DFT results

Crystal  Symmetry  System  Theory  Unpaired electrons (charge -1)  Unpaired electrons (charge -2)
bismuth tantalum oxide Bi3TaO7  P-1  Ti dopant on a Ta site (Ti_Ta), Wyckoff position 1a (0, 0, 0)  r²SCAN with HSE06 band edges  0.00  1